First-principles data

amorphous In-Ga-Zn oxide (In:Ga:Zn = 2:1:1), In atom (neighbours O at 2.05, 2.06, 2.25 and 2.47 Å; H at 1.79 Å; nearest metal In at 3.05 Å; 1.79 Å from the defect) at an O vacancy holding two H (charge 0; as two H on metals; the missing O was bonded to 4 In; nearest metals In at 1.9 Å, In at 2.4 Å, In at 2.6 Å, In at 3.5 Å and In at 3.6 Å) by DFT (r2SCAN) (remark: such values missed their lab check, which had only other elements; a learned potential made the glass; includes a lasting rearrangement of the glass) → quadrupole coupling C_Q of ¹¹⁵In -316 MHz, field-gradient asymmetry η 0.88
am-InGaZnO4, In atom (bonded to 6 O; 3.79 Å from the defect) at interstitial H (charge -1; as a hydroxyl; nearest metals Zn at 2.4 Å, Ga at 2.4 Å, Zn at 2.7 Å, In at 3.1 Å and In at 3.3 Å) by HSE06 on r2SCAN geometries (remark: such values missed their lab check, which had only other elements; a learned potential made the glass; metals trap two of the electrons, and in HSE06 such forms are almost never as stable as charge +1; includes a lasting rearrangement of the glass; the sign means little, as η is near 1) → quadrupole coupling C_Q of ¹¹⁵In -152 MHz
amorphous In2O3, In atom (bonded to 6 O; 3.53 Å from the defect) at interstitial H (charge +1; as a hydroxyl; nearest metals In at 2.6 Å, In at 2.6 Å, In at 2.8 Å, In at 2.8 Å and In at 3.5 Å) by DFT (r2SCAN) (remark: such values missed their lab check, which had only other elements; a learned potential made the glass) → quadrupole coupling C_Q of ¹¹⁵In 145 MHz, field-gradient asymmetry η 0.38
indium gallium oxide (amorphous, 1 In per 1 Ga), In atom (bonded to 5 O and 1 H; to 5 O without the defect; 1.80 Å from the defect) at interstitial H (charge -1; as H on metal; nearest metals Ga at 1.6 Å, In at 1.8 Å, Ga at 3.3 Å, In at 3.3 Å and In at 3.5 Å) by DFT (r2SCAN) (remark: such values missed their lab check, which had only other elements; a learned potential made the glass; usually not the lowest form at this charge; includes a lasting rearrangement of the glass) → quadrupole coupling C_Q of ¹¹⁵In 171 MHz, field-gradient asymmetry η 0.65
amorphous In-Ga-Zn oxide (In:Ga:Zn = 3:1:2), In atom (bonded to 6 O at 2.14 to 2.29 Å), defect-free, quenched sample 4 by HSE06 on r2SCAN geometries (remark: such values missed their lab check, which had only other elements; a learned potential made the glass) → quadrupole coupling C_Q of ¹¹⁵In 174 MHz
amorphous In-Ga-Zn oxide (In:Ga:Zn = 2:1:2), In atom (with a share of the trapped electrons; neighbours O at 2.14, 2.15, 2.20 and 2.34 Å; nearest metal Ga at 2.69 Å; 1.87 Å from the defect) at an O vacancy holding one H (charge -1; as H on metal; the missing O was bonded to 1 In, 1 Ga and 2 Zn; nearest metals Ga at 1.5 Å, In at 1.9 Å, Zn at 2.2 Å, In at 3.0 Å and In at 3.6 Å) by DFT (r2SCAN) (remark: such values missed their lab check, which had only other elements; a learned potential made the glass; metals trap two of the electrons, and in HSE06 such forms are almost never as stable as charge +1) → quadrupole coupling C_Q of ¹¹⁵In -257 MHz, field-gradient asymmetry η 0.69
amorphous In-Ga-Zn oxide (In:Ga:Zn = 3:1:1), In atom (bonded to 5 O at 2.06 to 2.21 Å), defect-free, quenched sample 4 by DFT (r2SCAN) (remark: such values missed their lab check, which had only other elements; a learned potential made the glass) → quadrupole coupling C_Q of ¹¹⁵In 211 MHz, field-gradient asymmetry η 0.59
amorphous InGaZnO_x (In/Ga/Zn molar ratio 10/1/1), In atom (bonded to 6 O; 3.53 Å from the defect) at interstitial H (charge +1; as a hydroxyl; nearest metals In at 2.5 Å, In at 2.6 Å, Zn at 2.8 Å, In at 3.1 Å and Ga at 3.3 Å) by HSE06 on r2SCAN geometries (remark: such values missed their lab check, which had only other elements; a learned potential made the glass) → quadrupole coupling C_Q of ¹¹⁵In -235 MHz
indium gallium oxide (amorphous, 2 In per 1 Ga), In atom (bonded to 6 O; to 7 O without the defect; 2.39 Å from the defect) at an O vacancy (charge +2; the missing O was bonded to 3 In and 1 Ga; nearest metals Ga at 2.1 Å, In at 2.4 Å, In at 2.6 Å, Ga at 3.2 Å and In at 3.3 Å) by LAK on r2SCAN geometries (remark: such values missed their lab check, which had only other elements; a learned potential made the glass) → quadrupole coupling C_Q of ¹¹⁵In 201 MHz
amorphous InGaZnO_x (In/Ga/Zn molar ratio 1/3/2), In atom (bonded to 5 O; 3.41 Å from the defect) at interstitial H (charge +1; as a hydroxyl; nearest metals Ga at 2.5 Å, Zn at 2.6 Å, Zn at 2.6 Å, Zn at 2.7 Å and Zn at 2.7 Å) by DFT (r2SCAN) (remark: such values missed their lab check, which had only other elements; a learned potential made the glass) → quadrupole coupling C_Q of ¹¹⁵In 329 MHz, field-gradient asymmetry η 0.49
indium gallium oxide (amorphous, 3 In per 1 Ga), In atom (bonded to 6 O; to 5 O without the defect; 2.82 Å from the defect) at interstitial H (charge -1; as a hydroxyl; nearest metals In at 2.6 Å, In at 2.8 Å, In at 2.8 Å, In at 2.9 Å and Ga at 3.0 Å) by LAK on r2SCAN geometries (remark: such values missed their lab check, which had only other elements; a learned potential made the glass; the structure isn't a minimum in HSE06; it may ionize in a larger cell; metals trap two of the electrons, and in HSE06 such forms are almost never as stable as charge +1; includes a lasting rearrangement of the glass) → quadrupole coupling C_Q of ¹¹⁵In -52 MHz
amorphous InGaZnO_x (In/Ga/Zn molar ratio 2/2/1), In atom (bonded to 6 O; 2.75 Å from the defect) at interstitial H (charge +1; as a hydroxyl; nearest metals Zn at 2.3 Å, In at 2.5 Å, Zn at 2.6 Å, In at 2.6 Å and In at 2.8 Å) by HSE06 on r2SCAN geometries (remark: such values missed their lab check, which had only other elements; a learned potential made the glass) → quadrupole coupling C_Q of ¹¹⁵In -200 MHz